First-principles data

Compound  Theory  Shear modulus (Hill average) [GPa]  Young's modulus (Hill average) [GPa]  Elastic constant C11 [GPa]  Elastic constant C12 [GPa]  Elastic constant C44 [GPa]  Poisson's ratio (Hill average)
B1 indium(III) nitride  MACE-MPA-0 (machine-learned potential)  94.09  238.5  275.2  118.7  106.4  0.267